Calculated properties

crystal, symmetry, theory, V/N [Å³ per atom]
Zr₂Al, P6̄2m, r²SCAN+rVV10, 21
NbAuAl₂, P4/mmm, PET-OMat-S (machine-learned potential), 16
Ir₆Zn₃ZrAl₂, Immm, hybrid DFT (HSE06), 14
ordered CsO₄I₀.₅Br₀.₅, I4̄m2, r²SCAN+D3(BJ)-ATM, 21